DFT results

PBE0-D3(BJ)//ωB97X-D3(BJ) run on the gas-phase dissociative ionization e⁻ + SiCl2(NEt2) → SiCl2⁺ + NEt2 + 2 e⁻ (remark: not checked against measurements) finished: thermochemical threshold energy at 0 K = 11.76 eV
rev-vdW-DF2 with HSE06 band edges run on ordered Hf₀.₅Zr₀.₅O₂ in P2₁, interstitial N atom (Nᵢ), chemically ordered alloy, elemental reservoirs (Δμ_i = 0 for all species) (remark: a lower state may be missing; not checked against measurements) finished: formation energy with Fermi level in mid gap = 4.14 eV, most stable charge with Fermi level in mid gap = -1 e
r2SCAN run on an O vacancy with added H near the interface of amorphous Al2O3 on amorphous SiO2, 0.6 Å into the amorphous Al2O3 from interface 1 (remark: one site in one model; a lower structure may be missing; the passivant doesn't stay bonded at the defect; includes a wider rearrangement of the stack; an unsure charge correction; its depth differs with its charge; not checked against measurements) finished: binding energy (positive if bound) relative to a free H atom (Fermi level at the VBM of amorphous Al2O3) = 4.03 eV
rev-vdW-DF2//r2SCAN+rVV10 run on non-crystalline HfO₂ with 6.7 surface OH groups per square nanometer, reaction C6H6N* + H2 → aniline + H* at a full inhibitor layer of aniline (bound by aniline + OH* → C6H6N* + H2O; 4.2 per nm²), slab cell with a surface area of 1.19 nm² (remark: r2SCAN+rVV10 missed its lab check on layers' densities and losses; a lower path may exist; one patch of a glass that a learned potential made) finished: activation barrier (from the adsorbed state) = 1.01 eV, transition-state energy (relative to the separated reactants) = 1.00 eV
r2SCAN+rVV10 run on hydroxylated α-cristobalite SiO₂(101) (single silanols, 4.9 OH/nm²), band of the antisymmetric deformation of CH3 bonded to O (2 modes per cell) at the reacting site after the step O-H* + Si(nPr)(OMe)3 → O-Si(nPr)(OMe)2* + MeOH, A_cell = 1.6 nm² (remark: not checked against measurements; the product may have lower forms) finished: infrared intensity (per cell, field normal to the surface) = 2.3 km/mol
CCSD(T)//PBE0-D3(BJ) run on gas-phase reaction SiMe2(OMe)2 → SiHMe2(OMe) + HCHO (remark: not checked against measurements) finished: reaction enthalpy at 298 K = 203.1 kJ/mol
harmonic transition-state theory on optB88-vdW//rev-vdW-DF2 run on step CoO(L)* → Co(L)* + O* on Co(0001) (L = N,N'-dimethylacetamidinate), Me-amd: N,N'-dimethylacetamidinate (remark: the same calculation in rev-vdW-DF2 missed its lab check on barriers) finished: log10 of the forward rate constant in s⁻¹ (200 °C) = 2.0, log10 of the forward rate constant in s⁻¹ (300 °C) = 3.8, log10 of the forward rate constant in s⁻¹ (400 °C) = 5.1, log10 of the backward rate constant in s⁻¹ (300 °C, per site at unit coverages) = 5.5
harmonic transition-state theory on optB88-vdW//rev-vdW-DF2 run on the reaction CH3C(CH)OH* → CH2C(CH)OH* + H* on Cu(111) (remark: the same calculation in rev-vdW-DF2 missed its lab check on barriers) finished: log10 of the forward rate constant in s⁻¹ (200 °C) = -1.2, log10 of the forward rate constant in s⁻¹ (300 °C) = 1.2, log10 of the forward rate constant in s⁻¹ (400 °C) = 2.8, log10 of the backward rate constant in s⁻¹ (300 °C, per site at unit coverages) = 7.5
CCSD(T)//ωB97X-D3(BJ) run on the gas-phase dissociative ionization e⁻ + PF2Cl → PF2 + Cl⁺ + 2 e⁻ (remark: not checked against measurements) finished: thermochemical threshold energy at 0 K = 16.56 eV
LAK ΔSCF on r2SCAN geometries run on metal-insulator-metal stack of monoclinic (010) HfO₂ with (001) TiN electrodes and an additional oxygen dose of 7.5 × 10¹⁴ atoms/cm², added Al atom (bonded to 1 O at 1.85 Å and 5 N at 1.95 to 2.28 Å; in the electrode's outer plane) at Al on N's site (in the electrode's outer plane) in a stack (remark: atoms' shifts narrowly missed their lab check; one small model of the interface; includes a wider rearrangement of the stack; atoms move off their sites; the oxide's binding energies are probably too high) finished: core-level Al 2p binding energy (from the Fermi level, calibrated to one measured line) = 74.64 eV
PBE0-D3(BJ)//ωB97X-D3(BJ) run on gas-phase EI fragmentation pathway CFBrI + e⁻ → CBrI + F⁺ + 2e⁻ (remark: not checked against measurements) finished: thermochemical threshold energy at 0 K = 21.84 eV
HSE06 (partly with r2SCAN force constants) + T-matrix and Boltzmann transport run on cubic AlSb, Si at the Al position (Si_Al), q = +1, n_def = 1 × 10²⁰ cm⁻³, no scattering by free carriers (remark: the same calculation in r2SCAN missed its lab check on dopants that give free carriers) finished: lattice thermal conductivity at 300 K (with only the defect's mass change) = 68.5 W/(m K)
HSE06 at r2SCAN's lattice run on alpha-Al₂O₃ in R3̄c, C-vacancy pair (C_Al–V_Al), charge -2, C3 symmetry, local vibrational mode: the highest of 2, 2-fold degenerate (remark: its lab check passed, but had no case like this) finished: harmonic wavenumber = 1516 cm-1
r2SCAN run on substitutional Y on the W site in amorphous W₂N, site average (remark: a learned potential made the glass) finished: Bader charge of Y = 1.44 e, Bader volume of Y = 12.9 Å³, magnetic moment of Y = 0.0 μB, distance from Y to its nearest atom = 2.45 Å
ωB97M-V//ωB97X-D3(BJ) run on gaseous ReBr3⁻, sextet, anion of: rhenium tribromide finished: electronic energy of the quartet relative to the sextet = 0.28 eV
RPBE//r2SCAN+rVV10 run on β-Si₃N₄(0001) with surface group densities of 6.0 nm⁻² for NH₂ and 6.0 nm⁻² for NH, etch step (*N)2(*NH)SnF + HF(g) + H2O(g) → (*N)2SnF2···*NH2 + H2O(g) (HF adding across the Sn-N back bond (to *NH), with H2O as the proton's relay; Sn in place of the reacting Si atom), 1.50 nm² slab model (remark: not checked against measurements) finished: co-adsorption energy of both molecules before reaction (negative if bound) = -0.77 eV, reaction energy (from the separated reactants to the separated products) = -0.61 eV, reaction energy (from the separated reactants to the adsorbed products, before desorption) = -0.70 eV, desorption energy of the gaseous product = 0.09 eV